Calculations on interstitial H in Zn3Mg4O7 (I4/mmm) with the study of a defect (r²SCAN, against HSE06's band edges) yield an E_f(defect) at EF = (EV + EC)/2 for the most favorable chemical potentials of 1.74 eV.